Calculations on tetragonal BiMg in P4/nmm, no. 129 with r²SCAN, from the optical spectrum yield a plasma frequency of the conduction electrons of 7.36 eV.

Calculations on BaPd2P2 in I4/mmm (wavelength: 633, thickness: 10) with PBEsol, from the optical spectrum yield a plasma frequency of the conduction electrons of 4.70 eV.

With r²SCAN+rVV10, from the optical spectrum, we obtain for orthorhombic GaHgTl<sub>2</sub>Te<sub>5</sub> in Imm2, no. 44 a plasma frequency of the conduction electrons of 4.11 eV.

With r²SCAN+rVV10, from the optical spectrum, we obtain for tetragonal Bi<sub>2</sub>SrLiBr in I4/mmm, no. 139 a plasma frequency of the conduction electrons of 6.21 eV.

With r²SCAN, from the optical spectrum, we obtain for cubic CaNa in Pm-3m, no. 221 a plasma frequency of the conduction electrons of 5.43 eV.

With r²SCAN+rVV10, from the optical spectrum, we obtain for tetragonal Ga<sub>2</sub>Nb<sub>3</sub> in P4/mbm, no. 127 a plasma frequency of the conduction electrons of 3.74 eV.

With r²SCAN, from the optical spectrum, we obtain for monoclinic Tl<sub>4</sub>Ba in C2/m, no. 12 a plasma frequency of the conduction electrons of 3.31 eV.

Calculations on orthorhombic Cu<sub>2</sub>KS<sub>2</sub> in Imm2, no. 44 (wavelength: 633, thickness: 10) with r²SCAN, from the optical spectrum yield a plasma frequency of the conduction electrons of 3.26 eV.

With r²SCAN, from the optical spectrum, we obtain for rhombohedral Th<sub>2</sub>SiP in R-3m, no. 166 a plasma frequency of the conduction electrons of 4.11 eV.

Calculations on ThCr2Si2-type Co<sub>2</sub>ScSi<sub>2</sub> with r²SCAN, from the optical spectrum yield a plasma frequency of the conduction electrons of 4.13 eV.

Calculations on trigonal ThCuCl in P-3m1, no. 164 with r²SCAN, from the optical spectrum yield a plasma frequency of the conduction electrons of 1.80 eV.

With r²SCAN, from the optical spectrum, we obtain for KLi5Sn2 in R-3m a plasma frequency of the conduction electrons of 3.87 eV.

With PBEsol, from the optical spectrum, we obtain for tetragonal NiTiNa<sub>2</sub>H<sub>6</sub> in P4/mmm, no. 123 (wavelength: 1064, thickness: 10) a plasma frequency of the conduction electrons of 3.90 eV.

Calculations on SrCdC4 in Fmmm (wavelength: 450, thickness: 10) with r²SCAN, from the optical spectrum yield a plasma frequency of the conduction electrons of 3.96 eV.

Calculations on orthorhombic ThBaTe<sub>4</sub> in Cmcm, no. 63 with r²SCAN+rVV10, from the optical spectrum yield a plasma frequency of the conduction electrons of 3.97 eV.

With r²SCAN, from the optical spectrum, we obtain for rhombohedral IrAg<sub>2</sub>Cl<sub>6</sub> in R-3, no. 148 a plasma frequency of the conduction electrons of 1.36 eV.

With r²SCAN, from the optical spectrum, we obtain for orthorhombic GaPtPd in Pnma, no. 62 a plasma frequency of the conduction electrons of 4.64 eV.

With r²SCAN, from the optical spectrum, we obtain for hexagonal AlCu<sub>42</sub>Ni<sub>8</sub>Pa<sub>14</sub> in P-6, no. 174 (wavelength: 633, thickness: 10) a plasma frequency of the conduction electrons of 0.96 eV.

With r²SCAN+rVV10, from the optical spectrum, we obtain for Li5Sb4 in Immm a plasma frequency of the conduction electrons of 6.40 eV.

With r²SCAN+rVV10, from the optical spectrum, we obtain for NaBa2N in P-3m1 a plasma frequency of the conduction electrons of 2.78 eV.

Calculations on Y4S5 in I4/m with r²SCAN, from the optical spectrum yield a plasma frequency of the conduction electrons of 4.00 eV.

Calculations on hexagonal Ba<sub>2</sub>LiGe<sub>3</sub> in P6/mmm, no. 191 with r²SCAN, from the optical spectrum yield a plasma frequency of the conduction electrons of 1.82 eV.

Calculations on BaSrNi4P4 in P4/mmm with r²SCAN, from the optical spectrum yield a plasma frequency of the conduction electrons of 4.82 eV.

With PBEsol, from the optical spectrum, we obtain for cubic Ga<sub>7</sub>Ca in Fm-3m, no. 225 (wavelength: 633, thickness: 10) a plasma frequency of the conduction electrons of 8.09 eV.

With PBEsol, from the optical spectrum, we obtain for SrHg2Cd in Fm-3m (wavelength: 633, thickness: 10) a plasma frequency of the conduction electrons of 6.25 eV.

With r²SCAN, from the optical spectrum, we obtain for orthorhombic Ir<sub>2</sub>PdCdO<sub>6</sub> in Cmmm, no. 65 a plasma frequency of the conduction electrons of 0.84 eV.

Calculations on HfRuP in Pnma with r²SCAN, from the optical spectrum yield a plasma frequency of the conduction electrons of 2.80 eV.

Calculations on Ba2Rh2I in P63/mmc with r²SCAN, from the optical spectrum yield a plasma frequency of the conduction electrons of 1.85 eV.

Calculations on MoCoB in Pnma with r²SCAN, from the optical spectrum yield a plasma frequency of the conduction electrons of 2.02 eV.

With r²SCAN+rVV10, from the optical spectrum, we obtain for tetragonal Ti<sub>2</sub>O<sub>3</sub>F in P4/mmm, no. 123 a plasma frequency of the conduction electrons of 4.06 eV.

With r²SCAN, from the optical spectrum, we obtain for cubic AlFe<sub>16</sub>Ti<sub>7</sub>Si<sub>8</sub> in Fm-3m, no. 225 a plasma frequency of the conduction electrons of 1.62 eV.

Calculations on tetragonal Zr<sub>2</sub>SiAs<sub>3</sub> in P-4m2, no. 115 with r²SCAN+rVV10, from the optical spectrum yield a plasma frequency of the conduction electrons of 3.85 eV.